Simulation summary

Formula, System, Method, Result
the first transition state in the aqueous cleavage of the Ga-P bond of Ga(OH)2(H2O)-PH2 (a cluster model of GaP) by HF, "1 further explicit water, etchant at 1 mol/L, a path on which the metal first binds the new group; at this point: Ga-F forms and 2 H transfers", B3LYP-D4/C-PCM, Ga–P_LG distance (LG: leaving group) 2.338 Å; magnitude of the imaginary frequency ν‡ 221 cm-1; gallium–fluorine separation along the forming bond 2.298 Å; entering group–reaction centre–leaving group angle 89 deg
second reaction intermediate (IM2) in the aqueous-phase Ga–P scission of the GaP model cluster Ga(OH)2(H2O)-PH2 by HF, "3 further explicit waters, etchant at 1 mol/L, a path on which the metal first binds the new group; at this point: with the bond whole and a new group other than water on the metal", B3LYP-D4/C-PCM, Ga–P_LG distance (LG: leaving group) 2.688 Å; Ga–F distance to the incoming group 1.864 Å; angle θ between the newly formed bond and the bond to the leaving group (LG) 81 deg